C11H17N5S2 in No. 2 was studied in r2SCAN+rVV10, where its number of electrons in occupied 2p states per C atom equals 2.9, its occupied C 2p band centre relative to the VBM equals -4.99 eV, its number of electrons in occupied 1s states per H atom equals 0.7, its occupied H 1s band centre relative to the VBM equals -5.23 eV, its number of electrons in occupied 2p states per N atom equals 3.3 and its occupied N 2p band centre relative to the VBM equals -4.19 eV.
Within r2SCAN+rVV10, La4SnSiTe2 in P2/m is found to have a mean atomic volume of 33.7 Å^3/atom.